First-principles data

| formula | space group | system | method | remark | result |
|---|---|---|---|---|---|
| tetragonal W2IrRu | I4/mmm, tetragonal | same cell size and shape as W2IrCo | HSE06 | - | average DOS within approximately ±0.2 eV of the Fermi level 0.589 states/eV per atom; Fermi-surface average of v_F 7.497 10⁵ m/s |
| monoclinic Ta5Cr | C2/m, monoclinic | uniaxial ε_[001] = +2%, ε_⊥ = 0 | HSE06 | - | average DOS within approximately ±0.2 eV of the Fermi level 0.834 states/eV per atom; energy relative to the unstrained structure 5.856 meV atom⁻¹; uniaxial stress σ (positive in tension) 5.359 GPa |
| Ba2CuZn | R3m | at 1.5 GPa | WC | - | average DOS within approximately ±0.2 eV of the Fermi level 0.840 states/eV per atom; Fermi-surface average of v_F 3.938 10⁵ m/s |
| SrPt2ZnGa | I-4m2 | - | LDA | - | average DOS within approximately ±0.2 eV of the Fermi level 0.421 states/eV per atom |
| orthorhombic Ba2Au4ZnGaIn2 | C222, orthorhombic | +2% (001) biaxial strain, out-of-plane dimension fixed | r2SCAN+SOC | - | average DOS within approximately ±0.2 eV of the Fermi level 0.532 states/eV per atom; energy relative to the unstrained structure 8.030 meV atom⁻¹; half-trace of the in-plane stress tensor (compression negative) 2.446 GPa |
| Ti2Cu2C | R-3m | on the lattice of Ti2Au2C | BLYP | - | average DOS within approximately ±0.2 eV of the Fermi level 0.609 states/eV per atom |
| tetragonal ordered AuGa0.25Al0.75 | P4/mmm, tetragonal | - | AM05 | - | average DOS within approximately ±0.2 eV of the Fermi level 0.353 states/eV per atom |
| trigonal MgHfCu2Ga2 | P-3m1, trigonal | - | r2SCAN | - | average DOS within approximately ±0.2 eV of the Fermi level 0.253 states/eV per atom; direction-averaged ω_p 5.485 eV; basal-plane Drude plasma energy ħω_p 5.325 eV; c-axis unscreened plasma energy 5.793 eV; direction-averaged resistivity scaling figure of merit (ρ_0λ) 13.79 10⁻¹⁶ Ω m²; ab-plane ρ × λ 14.42 10⁻¹⁶ Ω m² |
| cubic Ag3AsSe4 | P-43m, cubic | (111) in-plane biaxial strain of -0.8% | MGGAC | doubtful | average DOS within approximately ±0.2 eV of the Fermi level 0.294 states/eV per atom |
| orthorhombic ZrTiNiSi3 | Amm2, orthorhombic | - | r2SCAN-L | - | average DOS within approximately ±0.2 eV of the Fermi level 0.768 states/eV per atom |
| orthorhombic MoPtNi2 | Pmm2, orthorhombic | - | mTASK | - | average DOS within approximately ±0.2 eV of the Fermi level 1.025 states/eV per atom; Fermi-surface average of v_F 2.891 10⁵ m/s |
| hexagonal SrCdSn | P6_3mc, hexagonal | - | PBEsol | - | average DOS within approximately ±0.2 eV of the Fermi level 0.105 states/eV per atom |
| hexagonal BaSi2 | P6/mmm, hexagonal | - | r2SCAN | - | average DOS within approximately ±0.2 eV of the Fermi level 0.583 states/eV per atom; Fermi-surface average of v_F 5.864 10⁵ m/s |
| monoclinic LaZn2Ge2 | C2/m, monoclinic | - | OFR2 | - | average DOS within approximately ±0.2 eV of the Fermi level 0.393 states/eV per atom |
| hexagonal ScPdGe | P-62m, hexagonal | - | HSE03 | - | average DOS within approximately ±0.2 eV of the Fermi level 0.465 states/eV per atom |
| GeSi3C6 | Cm | at 10 GPa | v2-sregTM | - | average DOS within approximately ±0.2 eV of the Fermi level 0.147 states/eV per atom |
| Hf2SnN MAX phase | P63/mmc | - | TM | - | average DOS within approximately ±0.2 eV of the Fermi level 0.374 states/eV per atom |
| trigonal ordered Ta0.5Nb0.5TiC | P3m1, trigonal | same cell size and shape as TaNbMo2C2 | HSEsol | - | average DOS within approximately ±0.2 eV of the Fermi level 0.759 states/eV per atom |
| tetragonal Zr4ZnGa | I422, tetragonal | - | r2SCAN | - | average DOS within approximately ±0.2 eV of the Fermi level 0.809 states/eV per atom; direction-averaged ω_p 3.044 eV; basal-plane Drude plasma energy ħω_p 2.234 eV; c-axis unscreened plasma energy 4.221 eV; direction-averaged resistivity scaling figure of merit (ρ_0λ) 19.07 10⁻¹⁶ Ω m²; ab-plane ρ × λ 32.73 10⁻¹⁶ Ω m² |
| rhombohedral Y2ZnPd3 | R-3m, rhombohedral | - | PBEsol | - | average DOS within approximately ±0.2 eV of the Fermi level 0.512 states/eV per atom; modulus of rigidity (Hill average) 48.53 GPa; E_VRH 128.5 GPa; elastic constant C11 203.3 GPa; elastic constant C12 72.90 GPa; elastic constant C13 81.65 GPa |
| trigonal HfMo2Si2C5 | P3m1, trigonal | - | r2SCAN | - | average DOS within approximately ±0.2 eV of the Fermi level 0.352 states/eV per atom |
| cubic MgLaScCd | F-43m, cubic | uniaxial ε_[100] = +2%, ε_⊥ = 0 | r2SCAN | - | average DOS within approximately ±0.2 eV of the Fermi level 1.127 states/eV per atom; Fermi-surface average of v_F 2.601 10⁵ m/s; energy relative to the unstrained structure 2.962 meV atom⁻¹; uniaxial stress σ (positive in tension) 1.749 GPa |
| YAu2Al3 | P6/mmm | - | MGGAC | - | average DOS within approximately ±0.2 eV of the Fermi level 0.236 states/eV per atom |
| fluorite-type PtAl2 | - | -1.2% [001] uniaxial strain | LDA | - | average DOS within approximately ±0.2 eV of the Fermi level 0.390 states/eV per atom; Fermi-surface average of v_F 9.957 10⁵ m/s; energy relative to the unstrained structure 0.765 meV atom⁻¹; uniaxial stress σ (positive in tension) -1.213 GPa |